Crystal; Space group; Method; Remark; Average distance from V to its 8 nearest neighbors [angstrom]
orthorhombic Ta6VCr2Co3; Immm; r2SCAN meta-GGA; doubtful; 2.682